Calculated properties

Q: What does HSE06 give for barium tin copper selenide (BaSnCuSe3) (space group No. 11) (+2% isotropic strain within the (010) plane)?
A: The computed Eg is 0.00 eV.

Task: estimate the PET-MAD-S 1.6 (machine-learned potential) result for scandium indium sulfide (ScInS2) (space group No. 164).
Answer: elastic tensor component C44 10.06 GPa, Voigt-Reuss-Hill Poisson ratio ν_VRH 0.311, polycrystalline longitudinal sound velocity 4.270 km s⁻¹, transverse elastic wave velocity in the polycrystal 2.237 km s⁻¹ and Debye temperature from elastic wave velocities 261.1 K

Q: What does HSE06 give for chalcopyrite AgInTe2 (pressure: 1 GPa)?
A: The volume change is -2.366 %.

Task: estimate the MACE-MPA-0 (machine-learned potential) result for Rb2K2SnBi2 (space group R-3m).
Answer: heat of formation -0.22 eV/atom

Task: estimate the HSE06 result for cobalt chromium selenide (CoCr2Se4) (space group No. 12) ((001) biaxial strain, ε∥ = +3%, ε⊥ = 0).
Answer: computed Eg 0.00 eV

Q: What does PBEsol give for Sc4PtPd2Zn intermetallic (space group No. 166)?
A: The heat of formation is -0.86 eV/atom.

Task: estimate the r2SCAN+D3(BJ) result for C6H14Cl4CoP2 (space group P21/c).
Answer: computed Eg 2.14 eV

Q: What does rev-vdW-DF2 give for GeSbF5 (space group P1) (remark: doubtful)?
A: The CBM effective mass is 1.35 mₑ.